CsLuSTe (#160) | HSE06 hybrid DFT | calculated smallest direct gap 2.421 eV
Al4CuIr (#12) | r2SCAN+SOC | cell volume per atom 14.1 Å^3/atom